## monoclinic HfZrTiPd4As4 (space group Pm)
r²SCAN + spin-orbit coupling results
remark: The undoped crystal's own electrons and holes change the coefficient by 10 μV/K or more up to 10²⁰ per cm³ at 300 K, up to 10²¹ at 600 K and up to 10²¹ at 900 K, and the second set's often at heavier doping and lower temperature too. Those values hang on the overlap, and on giving electrons and holes the same relaxation time. r2SCAN can close a real gap. HSE06 gives these bands no gap
smallest principal value of intrinsic σ/τ at room temperature: 6.3 ×10¹⁸ per Ω m s
smallest principal value of intrinsic σ/τ at 600 K: 8.4 ×10¹⁸ per Ω m s
smallest principal value of intrinsic σ/τ at 900 K: 10 ×10¹⁸ per Ω m s

## tetragonal Zr2Ni2GaBi (space group I-42d)
HSE06 + spin-orbit coupling results
intrinsic σ/τ along the a axis at room temperature: 3.1e-05 ×10¹⁸ per Ω m s
intrinsic σ/τ along the a axis at 600 K: 0.034 ×10¹⁸ per Ω m s
intrinsic σ/τ along the a axis at 900 K: 0.46 ×10¹⁸ per Ω m s
undoped electrical conductivity over relaxation time along the c axis at room temperature: 1.8e-05 ×10¹⁸ per Ω m s
undoped electrical conductivity over relaxation time along the c axis at 600 K: 0.026 ×10¹⁸ per Ω m s
undoped electrical conductivity over relaxation time along the c axis at 900 K: 0.37 ×10¹⁸ per Ω m s

## ZnSnP14 (space group Pnma)
r²SCAN + spin-orbit coupling results
remark: The undoped crystal's own electrons and holes change the coefficient by 10 μV/K or more up to 10¹⁸ per cm³ at 900 K, and the second set's often at heavier doping and lower temperature too. Those values hang on the gap, and on giving electrons and holes the same relaxation time. r2SCAN usually makes a gap too narrow. In the DFT code and without spin-orbit coupling, HSE06 gives these bands a gap of 1.88 eV
900 K conductivity-to-relaxation-time ratio (undoped): 0.0018 ×10¹⁸ per Ω m s

## tetragonal LiBiPd2O4 (space group P4/nmm)
HSE06 + spin-orbit coupling results
intrinsic σ/τ along the a axis at 900 K: 0.00020 ×10¹⁸ per Ω m s
undoped electrical conductivity over relaxation time along the c axis at 900 K: 0.00021 ×10¹⁸ per Ω m s